Calculated properties

We ran PET-OMAD-S+D3(BJ) (machine-learned potential) on the (11-20) surface of AlGaN2 (P3m1) (6.3 Å film) and found that its surface energy is 2.50 J/m2.
When the (010) surface of Ba2SeTe (Pmmn) (16.9 Å film) is calculated with hybrid DFT (HSE06), the surface energy is 0.26 J/m2.
We ran DFT (r2SCAN) on the (10-10) surface of LaAg2Zn (R-3m) (7.9 Å film) and found that its surface energy is 0.86 J/m2.
When orthorhombic Ti3Ge (100) (Cmcm) (9.0 Å thick layer) is calculated with hybrid DFT (HSE06) (remark: doubtful: it includes the strain energy of another functional's geometry), the surface energy is 2.50 J/m2.
We ran MACE-MPA-0 (machine-learned potential) on hexagonal AuIr2Y3Mg3 (10-10) (P-62m) (6.4 Å thick layer) and found that its surface energy is 1.17 J/m2.
We ran DFT-PBEsol on tetragonal Zn5NbZr4 (110) (P4/mmm) (7.1 Å thick layer) and found that its surface energy is 1.85 J/m2.
When monoclinic Zn7Cu2La3 (100) (C2/m) (13.2 Å thick layer) is calculated with HSE12s (remark: doubtful: it includes the strain energy of another functional's geometry), the surface energy is 0.88 J/m2.
We ran PET-OMAD-S (machine-learned potential) on monoclinic ZnCaAs (010) (C2/m) (6.3 Å thick layer) and found that its surface energy is 0.64 J/m2.
We ran hybrid DFT (HSE06) on monoclinic BiIn3Te (010) (P2_1/m) (4.7 Å thick layer) (remark: doubtful: it includes the strain energy of another functional's geometry) and found that its surface energy is 0.15 J/m2.
We ran DFT-PBEsol on orthorhombic PbSbO2I (100) (Cmcm) (5.7 Å thick layer) and found that its surface energy is 0.43 J/m2.
When the (110) surface of PbClBr (Pnma) (7.8 Å film) is calculated with hybrid DFT (HSE06), the surface energy is 0.11 J/m2.
We ran vdW-DF-cx on tetragonal Sr4Ba5 (100) (I4/mmm) (21.5 Å thick layer) (remark: doubtful: it includes the strain energy of another functional's geometry) and found that its surface energy is 0.69 J/m2.